Simulation summary

crystal  symmetry  case  method  average outward relaxation of the first-neighbor shell around the defect [angstrom]  largest displacement of a host atom [angstrom]
GaIn$_{4}$P$_{3}$Sb$_{2}$  I-4m2, no. 119  neutral Sb-on-P antisite defect (next to 4 In), 30 atoms per supercell  r²SCAN  0.200  0.200